Simulation summary

Formula  Space group  System  experiment  Theory  Remark  Result
ordered In₀.₇₅Ga₀.₂₅P  No. 1  neutral In antisite on the Ga site, supercell size: 32 atoms  -  GGA-PBEsol  -  average outward relaxation of the first-neighbor shell around the defect 0.144 angstrom; maximum change in position of a host atom 0.148 angstrom
CuGa₄Ru  No. 47  Pt-on-Ru substitution, site fraction 1/4  -  DFT-LDA  -  lattice constant a 3.089 angstrom; b-axis lattice constant 4.400 angstrom; unit cell dimension c 6.594 angstrom; avg. dopant–NN distance (8 neighbors) 2.589 angstrom; volumetric strain based on volume per atom 0.059 %
BiSb₅Se₃Te₆  No. 8  nanosheet, 1L  -  r2SCAN+rVV10  -  heat of formation -0.16 eV atom⁻¹
stishovite (SiO2)  P42/mnm  (001) surface, 8.1 Å film  SiO2 (amorphous): electron affinity 0.9 eV (300 K, approximate)  GGA-PBE  -  EA 4.18 eV
MnFe  Pm-3m  -  -  DFT-LDA  -  density of states N(E) averaged over approximately E_F ± 0.2 eV 1.194 states/eV per atom; average band velocity magnitude at E_F 2.977 10⁵ m/s; spin polarisation near the Fermi level 51.88 %; maximum spin magnetic moment on a single atom 1.616 μB
SZn  No. 160  Ga-on-Zn substitution (site 3 of 4), site fraction 1/16  -  GGA-PBE  doubtful: the moment doesn't fit the electron count, so bands are partly filled on this k-mesh  M_tot per cell 0.630 μB; maximum spin magnetic moment on a single atom 0.202 μB
AsIn₃P₂  No. 44  (010) face, 12.6 Å slab  -  PW91  -  valence band maximum below the vacuum level 5.00 eV
HfZrO4  Pc  -  -  GGA-PBE  -  lattice constant a 5.085 angstrom; b-axis lattice constant 5.304 angstrom; unit cell dimension c 5.114 angstrom
Ge₂Se₂SnTe  No. 156  (112̄0) face, 8.3 Å slab  -  GGA-PBE  -  mean NN distance 2.677 angstrom; z_max − z_min of the slab's atomic positions 6.529 angstrom; shortest nearest-neighbor distance 2.555 angstrom
ordered Mg₂Si₀.₅Ge₀.₅  No. 123  -  -  PW91  doubtful: it includes the strain energy of another functional's geometry  Mg₂Si–Mg₂Ge mixing energy (Fm3̄m endmembers as reference) 0.168 meV per atom
In2Ga2PAs3  C2  -  -  GGA-PBE  -  heat of formation -0.29 eV atom⁻¹
CsI₃Mn  No. 194  neutral vacant Mn site, supercell size: 30 atoms  -  GGA-PBE  -  average outward relaxation of the first-neighbor shell around the defect 0.137 angstrom; maximum change in position of a host atom 0.423 angstrom
NbP  No. 109  neutral vacant Nb site, 36-atom supercell, P-rich conditions  -  GGA-PBE  doubtful  defect formation enthalpy ΔH_f 2.40 eV
Au₃Na₂  -  (100) slab, ~7 Å thick, outermost Au replaced by Pd  -  GGA-PBEsol  -  vacuum work function 3.88 eV
ordered Hf₀.₅Zr₀.₅NCl  -  In-on-Zr substitution in a sheet, site fraction 1/4  -  GGA-PBEsol  doubtful  valence band maximum below the vacuum level 6.81 eV
SOD-MgO  -  (001) face, 6.6 Å slab  MgO (Fm-3m): electron affinity 1 eV  r²SCAN  -  EA 3.50 eV